We ran DFT-PBEsol on monoclinic (P21/c) HfO2 with La on 6.25% of the cation sites and Mo on 3.12% of the cation sites (stress-free, one quasi-random Hf29La2MoO64 cell) and found that its average low-frequency dielectric constant at constant strain is 20.1, its minimum principal static dielectric constant (clamped, constant strain) is 16.1, its middle principal static relative permittivity at fixed strain is 20.8 and its largest principal static εr at constant strain is 23.4.
We ran r2SCAN+rVV10 on tetragonal (P42/nmc) ZrO2 with Fe on 18.8% of the cation sites and compensating vacancies on 4.69% of the O sites (stress-free, one quasi-random Zr26Fe6O61 cell) (remark: this method missed its lab check; the tetragonal cell is distorted, and is tetragonal only on average) and found that its average low-frequency dielectric constant at constant strain is 35.0, its minimum principal static dielectric constant (clamped, constant strain) is 25.0, its middle principal static relative permittivity at fixed strain is 35.7 and its largest principal static εr at constant strain is 44.2.
When polar orthorhombic (Pca21) ZrO2 with La on 6.25% of the cation sites, Al on 6.25% of the cation sites and compensating vacancies on 3.12% of the O sites (stress-free, one quasi-random Zr28La2Al2O62 cell) is calculated with DFT-r2SCAN (remark: the polar phase is strongly distorted; linear only in small fields), the average low-frequency dielectric constant at constant strain is 35.1, the static dielectric constant along the long a axis at fixed strain is 22.4, the κ along b (static, fixed strain) is 32.2 and the ε33^S (static, polar axis c) is 50.8.
We ran DFT-PBEsol on t-phase ZrO₂ (space group P42/nmc) with 3.12 cation% Ca and 6.25 cation% Nb (unstressed, disorder represented by a single Zr₂₉Nb₂CaO₆₄ quasirandom cell) (remark: the same calculation in r2SCAN+rVV10 missed its lab check) and found that its average low-frequency dielectric constant at constant strain is 46.0, its minimum principal static dielectric constant (clamped, constant strain) is 22.1, its middle principal static relative permittivity at fixed strain is 55.7 and its largest principal static εr at constant strain is 60.1.
When rutile-type TiO₂ incorporating 3 Ga on the Ti sublattice and 1 Ga in the interstices per 16 formula units (lowest-energy arrangement identified, unstressed, P1, a ≤ b in the ideal rutile setting, single-domain constant-strain response at 0 K) is calculated with r2SCAN+rVV10 with PBEsol's Born charges and ε∞ (remark: this method missed its lab check; the rutile cell can't hold a distortion that may lower it; undoped rutile TiO2 comes out much too soft), the average static dielectric constant is 45.8, the a-axis static dielectric constant is 46.5, the b-axis static dielectric constant is 38.6 and the static k value in the c direction is 52.4.
We ran r2SCAN+rVV10 on O-deficient, Y-doped monoclinic Hf₀.₅Zr₀.₅O₂ (P21/c), 12.5% of cation sites holding Y and 3.12% of O sites empty for charge neutrality (epitaxial constraint: polar phase (001), biaxial strain 0%, orientation of lowest energy for this phase, 1 SQS, Hf₁₄Zr₁₄Y₄O₆₂) (remark: not checked against measurements) and found that its average low-frequency dielectric constant at constant strain is 18.0, its static ε^S33 in the film frame, long axis along the normal and twofold axis in the plane is 15.7, its tr(ε∞)/3 is 4.60, its minimum principal static dielectric constant (clamped, constant strain) is 15.5, its middle principal static relative permittivity at fixed strain is 18.8 and its largest principal static εr at constant strain is 19.6.
When vacancy-compensated Mg-doped Pca2₁ Hf₀.₅Zr₀.₅O₂, Mg on 3.12% of cation sites and vacancies on 1.56% of O sites (film orientation (111), +2% biaxial strain, Zr₁₆Hf₁₅MgO₆₃ simulation cell, one quasi-random structure) is calculated with DFT-r2SCAN (remark: not checked against measurements), the average low-frequency dielectric constant at constant strain is 26.5, the out-of-plane static dielectric constant at fixed strain is 24.8, the tr(ε∞)/3 is 4.79, the static dielectric constant along the long a axis at fixed strain is 21.3, the κ along b (static, fixed strain) is 28.8 and the ε33^S (static, polar axis c) is 29.3.
We ran DFT-PBEsol on charge-compensated Al-doped tetragonal HfO₂ (P42/nmc) with Al on 6.25% of cation sites and vacancies on 1.56% of O sites (epitaxial constraint: polar phase (111), biaxial strain +2%, orientation of lowest energy for this phase, 1 SQS, Hf₃₀Al₂O₆₃) (remark: the same calculation in r2SCAN+rVV10 missed its lab check; the tetragonal cell is distorted, and is tetragonal only on average) and found that its average low-frequency dielectric constant at constant strain is 35.0, its strain-clamped static relative permittivity normal to the film, c axis at about 55° to the normal is 27.4, its minimum principal static dielectric constant (clamped, constant strain) is 22.1, its middle principal static relative permittivity at fixed strain is 32.2 and its largest principal static εr at constant strain is 50.8.
When tetragonal (P42/nmc) ZrO2 with Ti on 37.5% of the cation sites (stress-free, one quasi-random Zr20Ti12O64 cell) is calculated with DFT-r2SCAN (remark: the same calculation in r2SCAN+rVV10 missed its lab check; the tetragonal cell is distorted, and is tetragonal only on average), the average low-frequency dielectric constant at constant strain is 44.9, the minimum principal static dielectric constant (clamped, constant strain) is 21.5, the middle principal static relative permittivity at fixed strain is 49.1 and the largest principal static εr at constant strain is 64.2.
When polar o-phase (Pca21) HfO₂ containing uncompensated O vacancies at a site concentration of 3.12% (Hf₃₂O₆₂ cell, film with (001) orientation at -2% equibiaxial strain) is calculated with DFT-r2SCAN (remark: not checked against measurements), the average low-frequency dielectric constant at constant strain is 20.4, the out-of-plane static dielectric constant at fixed strain is 21.3, the tr(ε∞)/3 is 5.06, the static dielectric constant along the long a axis at fixed strain is 18.2, the κ along b (static, fixed strain) is 21.7 and the ε33^S (static, polar axis c) is 21.3.
We ran DFT (LDA) on polar orthorhombic (Pca21) HfO2 with Er on 6.25% of the cation sites and compensating vacancies on 1.56% of the O sites ((001) film at +2% biaxial strain, one quasi-random Hf30Er2O63 cell) (remark: not checked against measurements) and found that its average low-frequency dielectric constant at constant strain is 23.0, its out-of-plane static dielectric constant at fixed strain is 23.0, its tr(ε∞)/3 is 5.09, its static dielectric constant along the long a axis at fixed strain is 20.3, its κ along b (static, fixed strain) is 25.8 and its ε33^S (static, polar axis c) is 23.0.
When germanium-doped tetragonal Hf₀.₅Zr₀.₅O₂ (P42/nmc) with 6.25% of cation sites taken by Ge and 3.12% of O sites empty without charge compensation (unstressed, disorder represented by a single Hf₁₅Zr₁₅Ge₂O₆₂ quasirandom cell) is calculated with r2SCAN+rVV10 (remark: this method missed its lab check; the cell is held, and may deform if free), the average low-frequency dielectric constant at constant strain is 40.2, the minimum principal static dielectric constant (clamped, constant strain) is 19.7, the middle principal static relative permittivity at fixed strain is 47.8 and the largest principal static εr at constant strain is 53.1.
We ran DFT-r2SCAN on Ce-doped m-Hf₀.₅Zr₀.₅O₂ (P21/c), 6.25 cat% Ce (epitaxial constraint: polar phase (111), biaxial strain +2%, orientation of lowest energy for this phase, 1 SQS, Hf₁₅Zr₁₅Ce₂O₆₄) (remark: not checked against measurements) and found that its average low-frequency dielectric constant at constant strain is 21.3, its strain-clamped static relative permittivity normal to the film, long axis at about 55° and twofold axis at about 55° to the normal, which lies in the obtuse angle is 22.1, its tr(ε∞)/3 is 4.98, its minimum principal static dielectric constant (clamped, constant strain) is 18.0, its middle principal static relative permittivity at fixed strain is 22.4 and its largest principal static εr at constant strain is 23.4.
We ran r2SCAN+rVV10 with PBEsol's Born charges and ε∞ on Ca₃Zr₂O₇ (Ruddlesden-Popper) ((001) film at 0% biaxial strain, space group Cmc21, the ideal Ruddlesden-Popper cell's axes a ≤ b, single domain at 0 K and fixed strain) (remark: not checked against measurements) and found that its average static dielectric constant is 25.0, its static dielectric constant εs normal to the film plane is 21.7, its a-axis static dielectric constant is 26.6, its b-axis static dielectric constant is 26.6 and its static k value in the c direction is 21.7.
We ran DFT (LDA) on rutile TiO₂ ((101) film strained 25% of the way to the lattice of RuO2, space group P21/c, the ideal rutile cell's axes, single domain at 0 K and fixed strain) (remark: the same calculation in r2SCAN+rVV10 missed its lab check; functionals disagree over twofold along one direction; undoped rutile TiO2 comes out much too soft) and found that its average static dielectric constant is 220, its static dielectric constant εs normal to the film plane is 278, its a-axis static dielectric constant is 192, its b-axis static dielectric constant is 172 and its static k value in the c direction is 296.
We ran DFT-r2SCAN on polar orthorhombic Hf₀.₅Zr₀.₅O₂ (space group 29) with a cation-site Ti fraction of 6.25% (film orientation (111), -2% biaxial strain, Hf₁₅Zr₁₅Ti₂O₆₄ simulation cell, one quasi-random structure) (remark: not checked against measurements) and found that its average low-frequency dielectric constant at constant strain is 24.1, its out-of-plane static dielectric constant at fixed strain is 25.7, its tr(ε∞)/3 is 5.01, its static dielectric constant along the long a axis at fixed strain is 21.0, its κ along b (static, fixed strain) is 25.9 and its ε33^S (static, polar axis c) is 25.4.
We ran DFT-HSE06 on ZrO₂ in the tetragonal P42/nmc phase with 6.25% anion-site N substitution and compensating vacancies on 3.12% of the O sites (Zr₃₂O₅₈N₄ supercell, zero stress) (remark: the same calculation in r2SCAN+rVV10 missed its lab check) and found that its average low-frequency dielectric constant at constant strain is 46.2, its minimum principal static dielectric constant (clamped, constant strain) is 21.4, its middle principal static relative permittivity at fixed strain is 52.3 and its largest principal static εr at constant strain is 65.0.
We ran DFT-r2SCAN on tetragonal (P42/nmc) Hf0.5Zr0.5O2 with uncompensated vacancies on 1.56% of the O sites (clamped to the polar phase's (111) plane at 0% biaxial strain, in its own lowest orientation, one quasi-random Hf16Zr16O63 cell) (remark: the same calculation in r2SCAN+rVV10 missed its lab check) and found that its average low-frequency dielectric constant at constant strain is 76.7, its strain-clamped static relative permittivity normal to the film, c axis at about 55° to the normal is 84.6, its minimum principal static dielectric constant (clamped, constant strain) is 17.7, its middle principal static relative permittivity at fixed strain is 91.7 and its largest principal static εr at constant strain is 120.7.
When t-phase HfO₂ (space group P42/nmc) with 3.12 cation% In and 3.12 cation% Ta (unstressed, disorder represented by a single Hf₃₀InTaO₆₄ quasirandom cell) is calculated with r2SCAN+rVV10 (remark: this method missed its lab check; the cell is held, and may deform if free; linear only in small fields; functionals disagree widely), the average low-frequency dielectric constant at constant strain is 115.5, the minimum principal static dielectric constant (clamped, constant strain) is 17.3, the middle principal static relative permittivity at fixed strain is 95.9 and the largest principal static εr at constant strain is 233.3.
When Ce-doped m-ZrO₂ (P21/c), 12.5 cat% Ce (unstressed, disorder represented by a single Zr₂₈Ce₄O₆₄ quasirandom cell) is calculated with DFT-r2SCAN, the average low-frequency dielectric constant at constant strain is 21.8, the minimum principal static dielectric constant (clamped, constant strain) is 18.8, the middle principal static relative permittivity at fixed strain is 22.3 and the largest principal static εr at constant strain is 24.3.
We ran DFT-PBEsol on Ba₃Zr₂O₇ (Ruddlesden-Popper) ((001) film at -2% biaxial strain, space group Ccce, the ideal Ruddlesden-Popper cell's axes a ≤ b, single domain at 0 K and fixed strain) (remark: not checked against measurements) and found that its average static dielectric constant is 35.2, its static dielectric constant εs normal to the film plane is 27.3, its a-axis static dielectric constant is 39.2, its b-axis static dielectric constant is 39.2 and its static k value in the c direction is 27.3.
When charge-compensated Ca-doped tetragonal HfO₂ (P42/nmc) with Ca on 6.25% of cation sites and vacancies on 3.12% of O sites (epitaxial constraint: polar phase (111), biaxial strain 0%, orientation of lowest energy for this phase, 1 SQS, Hf₃₀Ca₂O₆₂) is calculated with r2SCAN+rVV10 (remark: this method missed its lab check; the tetragonal cell is distorted, and is tetragonal only on average), the average low-frequency dielectric constant at constant strain is 27.4, the strain-clamped static relative permittivity normal to the film, c axis at about 55° to the normal is 27.4, the minimum principal static dielectric constant (clamped, constant strain) is 22.8, the middle principal static relative permittivity at fixed strain is 27.3 and the largest principal static εr at constant strain is 32.1.
We ran r2SCAN+rVV10 on charge-compensated Y-doped tetragonal ZrO₂ (P42/nmc) with Y on 6.25% of cation sites and vacancies on 1.56% of O sites (epitaxial constraint: polar phase (111), biaxial strain -1%, orientation of lowest energy for this phase, 1 SQS, Zr₃₀Y₂O₆₃) (remark: this method missed its lab check) and found that its average low-frequency dielectric constant at constant strain is 41.9, its strain-clamped static relative permittivity normal to the film, c axis at about 55° to the normal is 49.6, its minimum principal static dielectric constant (clamped, constant strain) is 20.8, its middle principal static relative permittivity at fixed strain is 41.1 and its largest principal static εr at constant strain is 63.7.
When the tetragonal polymorph of Hf₀.₅Zr₀.₅O₂ (P42/nmc) with germanium replacing 6.25% of the host cations (epitaxial constraint: polar phase (111), biaxial strain -1%, orientation of lowest energy for this phase, 1 SQS, Hf₁₅Zr₁₅Ge₂O₆₄) is calculated with DFT-r2SCAN (remark: the same calculation in r2SCAN+rVV10 missed its lab check; the tetragonal cell is distorted, and is tetragonal only on average), the average low-frequency dielectric constant at constant strain is 30.0, the strain-clamped static relative permittivity normal to the film, c axis at about 55° to the normal is 28.3, the minimum principal static dielectric constant (clamped, constant strain) is 19.0, the middle principal static relative permittivity at fixed strain is 30.7 and the largest principal static εr at constant strain is 40.4.
When anatase-type TiO₂ containing 1 oxygen vacancy and 1 Ti-site Zn for every 8 formula units (lowest-energy config. found, zero-stress cell, s.g. Cm, ideal-anatase axes a ≤ b, monodomain, const. strain, 0 K) is calculated with DFT (LDA) (remark: the same calculation in r2SCAN+rVV10 missed its lab check; the cell is polar, so this may be a frozen ferroelectric's response), the average static dielectric constant is 39.7, the a-axis static dielectric constant is 33.3, the b-axis static dielectric constant is 63.1 and the static k value in the c direction is 22.6.
When anatase-type TiO₂ with Ti-site co-doping by 4 In and 4 Ta per 8 formula units (energetically most favorable arrangement found, stress-free cell (P2/c), referred to ideal anatase axes with a ≤ b, mechanically clamped single-domain response at 0 K) is calculated with DFT (LDA) (remark: the same calculation in r2SCAN+rVV10 missed its lab check), the average static dielectric constant is 11.7, the a-axis static dielectric constant is 12.1, the b-axis static dielectric constant is 12.1 and the static k value in the c direction is 11.0.
When Pca2₁ Hf₀.₅Zr₀.₅O₂ with Ca on 6.25% and Nb on 12.5% of the cation sites (unstressed, disorder represented by a single Hf₁₃Zr₁₃Nb₄Ca₂O₆₄ quasirandom cell) is calculated with DFT (LDA), the average low-frequency dielectric constant at constant strain is 24.8, the static dielectric constant along the long a axis at fixed strain is 21.9, the κ along b (static, fixed strain) is 27.5 and the ε33^S (static, polar axis c) is 25.2.
When charge-compensated Al-doped tetragonal HfO₂ (P42/nmc) with Al on 12.5% of cation sites and vacancies on 3.12% of O sites (epitaxial constraint: polar phase (001), biaxial strain +2%, orientation of lowest energy for this phase, 1 SQS, Hf₂₈Al₄O₆₂) is calculated with DFT-r2SCAN (remark: the same calculation in r2SCAN+rVV10 missed its lab check; the tetragonal cell is distorted, and is tetragonal only on average), the average low-frequency dielectric constant at constant strain is 26.9, the strain-clamped static relative permittivity normal to the film, fourfold axis perpendicular to the film normal is 28.4, the minimum principal static dielectric constant (clamped, constant strain) is 18.8, the middle principal static relative permittivity at fixed strain is 27.6 and the largest principal static εr at constant strain is 34.3.
When polar orthorhombic ZrO₂ (space group 29) with a cation-site Ce fraction of 6.25% (film orientation (111), -1% biaxial strain, Zr₃₀Ce₂O₆₄ simulation cell, one quasi-random structure) is calculated with r2SCAN+rVV10 (remark: not checked against measurements), the average low-frequency dielectric constant at constant strain is 25.7, the out-of-plane static dielectric constant at fixed strain is 26.4, the tr(ε∞)/3 is 5.19, the static dielectric constant along the long a axis at fixed strain is 21.8, the κ along b (static, fixed strain) is 27.0 and the ε33^S (static, polar axis c) is 28.3.
We ran DFT-HSE06 on Pca2_1 ZrO₂:Ge (6.25% of cation sites) with the dopants placed in successive adjacent cation planes perpendicular to the polar phase's c axis (Zr₃₀Ge₂O₆₄ supercell, zero stress) and found that its average low-frequency dielectric constant at constant strain is 27.5, its static dielectric constant along the long a axis at fixed strain is 20.3, its κ along b (static, fixed strain) is 29.7 and its ε33^S (static, polar axis c) is 32.4.
When monoclinic (P21/c) HfO2 with Sc on 6.25% of the cation sites and F on 3.12% of the anion sites (stress-free, one quasi-random Hf30Sc2O62F2 cell) is calculated with DFT (LDA), the average low-frequency dielectric constant at constant strain is 17.1, the minimum principal static dielectric constant (clamped, constant strain) is 14.2, the middle principal static relative permittivity at fixed strain is 17.8 and the largest principal static εr at constant strain is 19.3.
We ran DFT-PBEsol on O-deficient, Y-doped monoclinic HfO₂ (P21/c), 6.25% of cation sites holding Y and 1.56% of O sites empty for charge neutrality (epitaxial constraint: polar phase (111), biaxial strain +2%, orientation of lowest energy for this phase, 1 SQS, Hf₃₀Y₂O₆₃) (remark: not checked against measurements) and found that its average low-frequency dielectric constant at constant strain is 19.1, its strain-clamped static relative permittivity normal to the film, long axis at about 55° and twofold axis at about 55° to the normal, which lies in the obtuse angle is 19.6, its tr(ε∞)/3 is 5.04, its minimum principal static dielectric constant (clamped, constant strain) is 16.0, its middle principal static relative permittivity at fixed strain is 20.1 and its largest principal static εr at constant strain is 21.2.